formula; system; functional; remark; ¹⁷O NMR quadrupolar coupling parameter C_Q [MHz]
low-density amorphous InGaZnO4 (5.24 g/cm³); "O atom (bonded to 1 In, 1 Ga and 1 Zn; 3.31 Å from the defect) at interstitial H (charge -1; as H on metal; nearest metals Zn at 1.6 Å, Zn at 1.8 Å, Zn at 3.3 Å, Ga at 3.4 Å and Ga at 3.7 Å)"; LAK on r2SCAN geometries; "such values missed their lab check; a learned potential made the glass; usually not the lowest form at this charge"; 4.32